Calculated properties

Task: estimate the PBEsol at r2SCAN's lattice result for a B_Si-Cl_C pair in 4H-SiC (P63mc) (4H polytype, charge -1, C1 symmetry).
Answer: mean distance from B to 3 C neighbours (for the defect's B) 1.641 Å

Q: What does PBEsol (partly with r2SCAN force constants) + T-matrix and Boltzmann transport give for the point defect As_O in cubic In2O3 (charge +3, As relaxed off the site, like an interstitial beside a vacancy, no free-carrier scattering) (remark: the same calculation in r2SCAN missed its lab check on dopants that give free carriers; the defect's scattering is probably a little low)?
A: The threshold defect concentration (lowering the lattice thermal conductivity at 300 K by 10%) is 7.7e+18 cm⁻³ and the threshold defect concentration (lowering the lattice thermal conductivity at 300 K by 50%) is 1.3e+20 cm⁻³.

Task: estimate the PBEsol on HSE06 geometries result for the point defect Mo_C in cubic diamond (C) (charge -1, spin 1/2, about D2d symmetry).
Answer: net spin on all the C atoms 0.33 electrons and net spin on all the Mo atoms 0.67 electrons

Q: What does HSE06 hybrid DFT give for the point defect Rh_Sn in rutile SnO2 (charge +1, spin 1, about D2h symmetry, nucleus: O with 1 Rh at 1.96 Å and 2 Sn at 2.10 to 2.13 Å, 1.96 Å from the atom with the most spin, mean of 4 alike)?
A: The principal ¹⁷O hyperfine value (smallest in size) is 4.14 MHz, the principal ¹⁷O hyperfine value (middle in size) is 5.83 MHz, the principal ¹⁷O hyperfine value (largest in size) is -28.8 MHz and the core-polarization part of the isotropic ¹⁷O hyperfine coupling is 8.52 MHz.

Q: What does binary-encounter-Bethe (BEB) theory on G0W0 levels//ωB97X-D3(BJ) give for gaseous Mo(NtBu)2Me (name: bis(tert-butylimido)(methyl)molybdenum) (remark: not checked against measurements)?
A: The total electron-impact ionization cross section at 8 eV is 0.117 Å², the total electron-impact ionization cross section at 10 eV is 0.790 Å², the total electron-impact ionization cross section at 12 eV is 2.28 Å², the total electron-impact ionization cross section at 15 eV is 6.38 Å², the total electron-impact ionization cross section at 20 eV is 15.0 Å² and the total electron-impact ionization cross section at 30 eV is 26.9 Å².

Q: What does ωB97M-V/C-PCM//B3LYP-D4 give for the HF-containing peracetic acid (aq) oxidation of the Ge-Si bond of Ge(OH)3-SiH3 (SiGe cluster model) (3 further explicit waters, etchant at 1 mol/L, its parts already together, multistep oxidation) (remark: this method missed its lab check)?
A: The Gibbs energy of the fourth transition state relative to the separated reactants (Ge-Si breaks, 25 °C) is 50.9 kJ/mol, the Gibbs energy of the fourth intermediate relative to the separated reactants (with the bond broken and nothing in its place, 25 °C) is -28.8 kJ/mol, the Gibbs energy of the fifth intermediate relative to the separated reactants (with the bond broken and nothing in its place, 25 °C) is -27.9 kJ/mol, the Gibbs energy of the sixth intermediate relative to the separated reactants (with the bond broken and nothing in its place, 25 °C) is -19.5 kJ/mol, the Gibbs energy of the seventh intermediate relative to the separated reactants (with the bond broken and nothing in its place, 25 °C) is -18.3 kJ/mol and the Gibbs energy of the eighth intermediate relative to the separated reactants (with the bond broken and nothing in its place, 25 °C) is -14.1 kJ/mol.

Q: What does r2SCAN meta-GGA give for vacancy-mediated Os diffusion in Ta2AlC (P63/mmc) (on Al's site, paired with a vacancy of Al)?
A: The magnetic moment of Os (at the transition state) is 0 μB, the relaxation volume (at the transition state) is -0.1 Å³, the shortest Os-Al distance (at the transition state) is 2.52 Å and the shortest Os-Ta distance (at the transition state) is 2.57 Å.

Q: What does PBEsol at r2SCAN's lattice give for a C_O-Si_Hf pair in ferroelectric orthorhombic HfO2 (charge +4, at a 4-fold site of O, C1 symmetry, local vibrational mode: the 3rd highest of 5) (remark: its lab check passed, but had no case like this)?
A: The harmonic wavenumber is 876 cm-1.

Q: What does RPBE//rev-vdW-DF2 give for the surface dissociation step C2H6(ad) → 2 CH3(ad) on tungsten(110) (remark: only an estimate, as no saddle converged)?
A: The energy of the transition state relative to the gas-phase reactant is 1.70 eV.

Q: What does r2SCAN-D4/SMD//B3LYP-D4 give for aqueous-phase scission of the tantalum–oxygen bond in TaO(OH)2-OTaO(OH)2 (a molecular model for Ta2O5) by HF (2 further explicit waters, etchant at 1 mol/L, a path on which the metal first binds the new group) (remark: this method missed its lab check; includes the metal's uptake of water; the metal may hold too few waters; forms with a further bridge, which can be much lower, were left out)?
A: The Gibbs energy of the reactant complex relative to the separated reactants (25 °C) is -42.1 kJ/mol, the Gibbs energy of the intermediate relative to the separated reactants (with the bond whole and a new group other than water on the metal, 25 °C) is -99.8 kJ/mol and the Gibbs energy of the product complex relative to the separated reactants (25 °C) is -58.5 kJ/mol.

Q: What does r2SCAN meta-GGA give for vacancy-mediated Sb diffusion in IrO2 (P42/mnm) (on Ir's site, paired with a vacancy of Ir) (remark: a structure wasn't relaxed in its final electronic state)?
A: The Bader charge of Sb (at the transition state) is 3.01 e, the magnetic moment of Sb (at the transition state) is 0 μB, the relaxation volume (at the transition state) is 5.4 Å³ and the shortest Sb-O distance (at the transition state) is 1.90 Å.

Task: estimate the r2SCAN meta-GGA result for one F atom replacing one O atom in a-InGaZnO4 (charge +1, as a fluoride ion, with F bonded to Ga at 1.87 Å, Zn at 2.18 Å, In at 2.29 Å) (remark: a learned potential made the glass).
Answer: highest harmonic wavenumber of the defect's atoms, with the host held 481 cm-1 and Bader charge of that F -0.80 e

Task: estimate the r2SCAN on HSE06 geometries result for a Ga_Al-V_O pair in θ-Al2O3 (C2/m) (charge +1, spin 1/2, on the Al site with 4 O at a mean 1.77 Å and the O site with 3 Al at a mean 1.83 Å, about Cs symmetry, nucleus: O with 3 Al at 1.76 to 1.83 Å, 3.34 Å from the atom with the most spin, mean of 2 alike) (remark: this charge is never the stable one; in a test radical the isotropic part was over 25% off the all-electron value).
Answer: isotropic ¹⁷O hyperfine coupling a -11.4 MHz and axial ¹⁷O hyperfine coupling b (A∥ = a + 2b) -2.80 MHz

Task: estimate the HSE06 hybrid DFT result for the point defect Bi_Zn in ZnTe (F-43m).
Answer: emission width at 300 K (hole capture at charge 0) 0.38 eV

Q: What does harmonic transition-state theory on RPBE//rev-vdW-DF2 give for the reaction CH3CH2I* → CH2CH2I* + H* on Pt(111) (remark: further bonds break past the saddle)?
A: The log10 of the forward rate constant in s⁻¹ (200 °C) is 10.1, the log10 of the forward rate constant in s⁻¹ (300 °C) is 10.5, the log10 of the forward rate constant in s⁻¹ (400 °C) is 10.8, the log10 of the backward rate constant in s⁻¹ (300 °C, per site at unit coverages) is 12.9 and the log10 of the reaction probability per collision from the gas (300 °C) is -4.8.

Q: What does ωB97M-V//ωB97X-D3(BJ) give for gaseous W(CO)4(py)⁺ (cation of: tetracarbonyl(pyridine)tungsten)?
A: The ground-state spin multiplicity is 2.

Task: estimate the BEEF-vdW on rev-vdW-DF2 geometries result for an ordered monolayer of the carboxylic acid C12H24O2 (R-COOH → RCOO* + ½ H2, R = undecyl) on unfunctionalized RuAl(110) (remark: this kind of calculation missed its lab check; r2SCAN+rVV10's magnetism here may be an artefact).
Answer: packing density with the lowest energy per molecule (out of 3.19, 3.99 and 5.32) 3.99 molecules/nm²

Task: estimate the optB86b-vdW on r2SCAN geometries result for the point defect Zn_Ti in Ti2AlN (P63/mmc) (remark: not checked against measurements).
Answer: solution energy (against bulk Zn and bulk Ti) 2.95 eV

Task: estimate the optB88-vdW//rev-vdW-DF2 result for (CH3)3CNH2 adsorbed on Ru(0001) precovered with 7.9 CO per nm² (1.02 nm² cell) (remark: the same calculation in rev-vdW-DF2 missed its lab check on clean surfaces).
Answer: adsorption energy (negative if bound) -1.87 eV and change in adsorption energy from the clean surface (positive if weaker) -0.39 eV

Task: estimate the HSE06 hybrid DFT result for the point defect Ag_Zn in ordered Mg0.25Zn0.75Se (P-43m) (an ordered alloy, with the pure elements as reservoirs) (remark: not checked against measurements).
Answer: formation energy with Fermi level in mid gap 1.81 eV, most stable charge with Fermi level in mid gap -1 e, formation energy with Fermi level at valence band top (charge +1) 2.42 eV, formation energy with Fermi level at valence band top (charge 0) 2.59 eV and formation energy with Fermi level at valence band top (charge -1) 3.13 eV

Task: estimate the ωB97X-D3(BJ) result for the activated complex in the gas-phase protolytic reaction between WOF3I and HI that yields WOF2I2 and HF (singlet path).
Answer: W-F distance (breaking bond) 2.09 Å, W-F Mayer bond order (breaking bond) 0.51, H-I distance (breaking bond) 1.86 Å, H-I Mayer bond order (breaking bond) 0.55, W-I distance (forming bond) 2.99 Å and W-I Mayer bond order (forming bond) 0.48

Task: estimate the r2SCAN+rVV10 result for zinc blende BeO (stress-free).
Answer: volume per cation site 13.62 Å³

Task: estimate the HSE06 ΔSCF on r2SCAN+rVV10 geometries result for a C atom (in C2H6Al; bonded to 3 H and Al; C-Al 1.95 Å) of the adsorbed product of the step AlMe3 → AlMe2* + Me* on clean (110)-oriented GaAs surface (coverage 0.74 per nm²) (remark: not checked against measurements; the product may have lower forms).
Answer: core-level C 1s binding-energy shift (relative to C bonded to 3 H and Al in gaseous AlMe3) -1.16 eV

Q: What does RPBE on r2SCAN geometries give for Y on Ni's site in amorphous Ni50Ta50 (mean over sites) (remark: not checked against measurements; a learned potential made the glass; only 1 site gave a value; sites were chosen for an easy hop of the host's atom)?
A: The barrier to hop into a neighbouring Ni vacancy is 0.22 eV.

Task: estimate the r2SCAN meta-GGA result for Cu_Ta substitutional defect in amorphous TaB2 (mean over sites) (remark: not checked against measurements; a learned potential made the glass; some hops end in hardly any well; some hops differ from the host atom's; only 2 sites gave a value; sites were chosen for an easy hop of the host's atom).
Answer: activation energy of the vacancy hop relative to Ta's own (barrier difference less binding) -1.95 eV

Q: What does r2SCAN+rVV10//rev-vdW-DF2 give for SiH2CH3 on Si-terminated tetragonal MoSi2(112) with 16.9 preadsorbed F atoms per nm² (1.24 nm² cell) (remark: the same calculation in rev-vdW-DF2 missed its lab check on clean surfaces; the surface itself rearranges; the layer rearranges into a higher form than its reference, and a lower one may exist; an adsorbed state may be short-lived; the layer has a lower arrangement that the search missed; may include a further rebuilding of the surface)?
A: The formation energy (against CH4(g), SiH4(g) and H2(g)) is 0.47 eV and the change in adsorption energy from the clean surface (positive if weaker) is 1.14 eV.

Task: estimate the r2SCAN meta-GGA result for a Ga atom (bonded to 4 O; to 5 O without the defect; 2.06 Å from the defect) at an O vacancy with one H 2.9 Å away (charge -1; as H on metal; the missing O was bonded to 3 Ga; the metals nearest to the vacant site are Ga at 1.5 Å, Ga at 1.6 Å, Ga at 2.1 Å, Ga at 3.1 Å and Ga at 3.5 Å) in amorphous oxide of Ga and Zn in the atomic ratio 5:1 (remark: not checked against measurements; a learned potential made the glass; metals trap two of the electrons; without the cell's charged background, about 0.2 eV higher per unit of positive charge; with the core hole its sign may differ).
Answer: initial-state Ga 1s binding-energy shift (relative to its element's mean in the defect-free film) 0.26 eV and initial-state Ga 1s binding-energy shift (relative to the same atom without the defect) -0.09 eV

Task: estimate the HSE06 hybrid DFT result for Pd on Zr's site in HfZrO4 (Cmmm) (remark: this charge state isn't settled).
Answer: distance from the Pd atom to its nearest neighbour, O (charge +2) 1.95 Å, displacement of the Pd atom from the lattice site (charge +2) 0.18 Å, distance from the Pd atom to its nearest neighbour, O (charge +1) 1.96 Å and displacement of the Pd atom from the lattice site (charge +1) 0.01 Å

Q: What does rev-vdW-DF2 give for Si-terminated tetragonal WSi2(112) with 8.0 Cl per nm² preadsorbed plus a further adsorbed Cl atom (1.24 nm² cell) (remark: the surface itself rearranges; the layer rearranges into a lower form than its reference; the layer has a lower arrangement that the search missed; may include a further rebuilding of the surface)?
A: The shortest bond from adsorbate Cl to surface Si is 2.09 Å.

Task: estimate the r2SCAN meta-GGA result for a Sc_Al-N_i pair in wurtzite AlN (P63mc) (charge -3, Cs symmetry, local vibrational mode: the 2nd highest of 3, mostly of atoms other than the defect's N).
Answer: harmonic wavenumber 1065 cm-1, harmonic wavenumber (72-site cell, one k-point) 1050 cm-1, harmonic wavenumber (¹⁵N in place of ¹⁴N at the defect's N) 1062 cm-1 and harmonic wavenumber (¹⁵N in place of ¹⁴N at an N 2.32 Å from the defect's N) 1036 cm-1

Q: What does HSE06 hybrid DFT give for an N dangling bond back-bonded to two Si with H added, near the interface of Si3N4 with the polar faces of GaN (4.6 Å into the amorphous Si3N4 from interface 2, the N face, (000-1), of GaN against Si3N4) (remark: one site in one model; shallow levels aren't counted; a lower structure may be missing; a form with H as a separate proton is probably lower)?
A: The stable charge across the gap of GaN is 0.00 e.

Task: estimate the harmonic transition-state theory on r2SCAN+rVV10//rev-vdW-DF2 result for the reaction Ni(iPr-amd)2* → Ni(iPr-amd)* + iPr-amd* on Al-terminated NiAl(100) (iPr-amd: N,N'-diisopropylacetamidinate) (remark: the same calculation in rev-vdW-DF2 missed its lab check on barriers; an adsorbed state has a lower form, perhaps behind a barrier; the path may rise further; only an estimate, as no saddle converged).
Answer: log10 of the forward rate constant in s⁻¹ (200 °C) 8.9, log10 of the forward rate constant in s⁻¹ (300 °C) 9.5 and log10 of the forward rate constant in s⁻¹ (400 °C) 9.9